According to r2SCAN, an N dangling bond (backed by two Si) with added F near the interface of Si3N4 on the polar faces of GaN (2.7 Å into the amorphous Si3N4 from interface 1, the Ga face, (0001), of GaN against Si3N4) (remark: one site in one model; the carrier is trapped on other atoms nearby; the site was built around H, so may be tight; a lower structure may be missing; not checked against measurements) has a binding energy (positive if bound) relative to a free F atom (charge 0 before and after) of 2.06 eV and a binding energy (positive if bound) relative to a free F atom (Fermi level at the VBM of GaN) of 2.06 eV. According to HSE06, a Ga dangling bond (backed by three N) with added F near the interface of SiO2 on GaN(1-100) (0.7 Å into the GaN from interface 2) (remark: one site in one model; the site was built around H, so may be tight; a lower structure may be missing; not checked against measurements) has a binding energy (positive if bound) relative to a free F atom (charge 0 before and after) of 5.12 eV, a binding energy (positive if bound) relative to a free F atom (Fermi level at the VBM of GaN) of 2.21 eV, a binding energy (positive if bound) relative to a free F atom (Fermi level at mid-gap of GaN) of 3.82 eV and a binding energy (positive if bound) relative to a free F atom (Fermi level at the CBM of GaN) of 5.12 eV. According to r2SCAN, a nitrogen dangling bond with two Si neighbours and one Ga neighbour plus an added F atom, near the interface of Si3N4 grown on the polar faces of Al0.25Ga0.75N (within amorphous Si3N4, 1.3 Å from interface 1 (Al0.25Ga0.75N (0001), metal face, against Si3N4)) (remark: one site in one model; the site was built around H, so may be tight; a lower structure may be missing; the passivant doesn't stay bonded at the defect; the defect moves or rebonds away from this site; not checked against measurements) has a binding energy (positive if bound) relative to a free F atom (charge -1 before and after) of 2.85 eV, a binding energy (positive if bound) relative to a free F atom (Fermi level at the VBM of Al0.25Ga0.75N) of 1.54 eV, a binding energy (positive if bound) relative to a free F atom (Fermi level at mid-gap of Al0.25Ga0.75N) of 3.14 eV and a binding energy (positive if bound) relative to a free F atom (Fermi level at the CBM of Al0.25Ga0.75N) of 4.59 eV. At the HSE06 level, a Si dangling bond (Si_3≡Si•) with added F near the HfSiO4/Si(001) interface (0.7 Å beneath the top (001) surface of Si in contact with HfSiO4, interface 1) (remark: one site in one model; the site was built around H, so may be tight; a lower structure may be missing; not checked against measurements) shows a binding energy (positive if bound) relative to a free F atom (charge 0 before and after) of 5.47 eV, a binding energy (positive if bound) relative to a free F atom (Fermi level at the VBM of Si) of 5.36 eV, a binding energy (positive if bound) relative to a free F atom (Fermi level at mid-gap of Si) of 5.47 eV and a binding energy (positive if bound) relative to a free F atom (Fermi level at the CBM of Si) of 5.27 eV. At the HISS level, an O-vacancy center plus extra F in the near-interface region of the Si4O5N2/Si(001) structure (4.7 Å deep in a-Si4O5N2, measured from interface 1) (remark: one site in one model; its depth differs with its charge; not checked against measurements) shows a binding energy (positive if bound) relative to a free F atom (charge 0 before and after) of 6.07 eV and a binding energy (positive if bound) relative to a free F atom (Fermi level at the CBM of Si) of 6.07 eV. According to HSE06, a C dangling bond (backed by three Si) with added F near the interface of SiO2 on 4H-SiC(11-20) (0.9 Å into the 4H-SiC from interface 2) (remark: one site in one model; the site was built around H, so may be tight; a lower structure may be missing; not checked against measurements) has a binding energy (positive if bound) relative to a free F atom (charge 0 before and after) of 3.04 eV, a binding energy (positive if bound) relative to a free F atom (Fermi level at the VBM of 4H-SiC) of 3.04 eV and a binding energy (positive if bound) relative to a free F atom (Fermi level at mid-gap of 4H-SiC) of 3.04 eV. According to HSE06, F-decorated O vacancy near the interface of amorphous Hf0.5Zr0.5O2 on amorphous SiO2 (0.3 Å deep in a-Hf0.5Zr0.5O2, measured from interface 1) (remark: one site in one model; includes a wider rearrangement of the stack; its depth differs with its charge; not checked against measurements) has a binding energy (positive if bound) relative to a free F atom (Fermi level at the CBM of amorphous Hf0.5Zr0.5O2) of 6.65 eV. According to r2SCAN, N on O's site with added F near the interface of amorphous SiO2 on amorphous InGaZnO4 (3.0 Å into the amorphous InGaZnO4 from interface 1) (remark: one site in one model; includes a wider rearrangement of the stack; not checked against measurements) has a binding energy (positive if bound) relative to a free F atom (charge 0 before and after) of 3.34 eV. At the HSE06 level, F-decorated O vacancy near the interface of amorphous Al2O3 on amorphous SiO2 (0.5 Å deep in a-Al2O3, measured from interface 2) (remark: one site in one model; includes a wider rearrangement of the stack; a lower structure may be missing; not checked against measurements) shows a binding energy (positive if bound) relative to a free F atom (Fermi level at the VBM of amorphous Al2O3) of 3.33 eV and a binding energy (positive if bound) relative to a free F atom (Fermi level at mid-gap of amorphous Al2O3) of 6.05 eV. At the HISS level, an S vacancy with added F near the interface of amorphous HfO2 on monolayer WS2 (1.5 Å into the monolayer WS2 from interface 1) (remark: one site in one model; not checked against measurements) shows a binding energy (positive if bound) relative to a free F atom (charge 0 before and after) of 4.04 eV, a binding energy (positive if bound) relative to a free F atom (charge -1 before and after) of 3.58 eV, a binding energy (positive if bound) relative to a free F atom (Fermi level at the VBM of monolayer WS2) of 5.18 eV and a binding energy (positive if bound) relative to a free F atom (Fermi level at mid-gap of monolayer WS2) of 4.11 eV. According to r²SCAN+rVV10, an O-vacancy–F complex near the interface of non-crystalline Al2O3 on SnO(001) (1.1 Å deep in a-Al2O3, measured from interface 1) (remark: one site in one model; not checked against measurements) has a binding energy (positive if bound) relative to a free F atom (charge +1 before and after) of 7.59 eV, a binding energy (positive if bound) relative to a free F atom (Fermi level at the VBM of SnO) of 6.90 eV, a binding energy (positive if bound) relative to a free F atom (Fermi level at mid-gap of SnO) of 6.90 eV and a binding energy (positive if bound) relative to a free F atom (Fermi level at the CBM of SnO) of 6.90 eV. According to HISS, defect complex of N_O and F near the interface of amorphous HfO2 on amorphous In2O3 (2.3 Å deep in a-In2O3, measured from interface 1) (remark: one site in one model; includes a wider rearrangement of the stack; not checked against measurements) has a binding energy (positive if bound) relative to a free F atom (charge +4 before and after) of 5.33 eV, a binding energy (positive if bound) relative to a free F atom (charge +3 before and after) of 5.87 eV and a binding energy (positive if bound) relative to a free F atom (Fermi level at the CBM of amorphous In2O3) of 4.09 eV. At the r2SCAN level, a Si dangling bond (backed by one Ge, one O and one Si) with added F near the interface of SiO2 on Si0.5Ge0.5(001) strained to Si (distance from interface 2 into the Si0.5Ge0.5: 0.7 Å) (remark: one site in one model; the site was built around H, so may be tight; a lower structure may be missing; not checked against measurements) shows a binding energy (positive if bound) relative to a free F atom (charge 0 before and after) of 5.80 eV, a binding energy (positive if bound) relative to a free F atom (Fermi level at the VBM of Si0.5Ge0.5) of 5.80 eV, a binding energy (positive if bound) relative to a free F atom (Fermi level at mid-gap of Si0.5Ge0.5) of 5.80 eV and a binding energy (positive if bound) relative to a free F atom (Fermi level at the CBM of Si0.5Ge0.5) of 5.80 eV. According to HSE06, an indium dangling bond with two P neighbours and one O neighbour plus an added F atom, near a HfO2/InP(001) (In-terminated) interface (bottom cation-terminated (001) InP/HfO2 interface #2, site 1.0 Å into InP) (remark: one site in one model; the site was built around H, so may be tight; a lower structure may be missing; the passivant also bonds to other atoms; its depth differs with its charge; not checked against measurements) has a binding energy (positive if bound) relative to a free F atom (charge +1 before and after) of 2.49 eV. At the HISS level, a •N≡Ga3 dangling bond with an added F, near the interface of SiO2 on polar-face Al0.25Ga0.75N (1.1 Å from the SiO2/N-face Al0.25Ga0.75N(000-1) interface (interface 2), on the Al0.25Ga0.75N side) (remark: one site in one model; the site was built around H, so may be tight; a lower structure may be missing; not checked against measurements) shows a binding energy (positive if bound) relative to a free F atom (charge 0 before and after) of 1.82 eV and a binding energy (positive if bound) relative to a free F atom (Fermi level at mid-gap of Al0.25Ga0.75N) of 1.82 eV.